The Cl-F pair (ClO–FO) in sapphire (aluminium oxide) (charge -1, spin 1/2, about C1 symmetry, nucleus: Al with 5 O at 1.83 to 2.23 Å, 2.44 Å from the atom with the most spin) was studied in DD-PBE0 on HSE06 geometries (remark: this charge is never the stable one), where its quadrupole coupling eQVzz/h of ²⁷Al equals -15.6 MHz and its net spin on the atom (in its Voronoi cell) equals 0.255 electrons. Within r²SCAN on HSE06 geometries, the Be-Sc pair (BeAl–ScAl) in wurtzite aluminium nitride (P63mc) (charge +1, spin 1, about C1 symmetry, nucleus: Al with 4 N at 1.87 to 1.89 Å, 1.89 Å from the atom with the most spin) is found to have a quadrupole coupling eQVzz/h of ²⁷Al of 4.47 MHz and a net spin on the atom (in its Voronoi cell) of -0.003 electrons.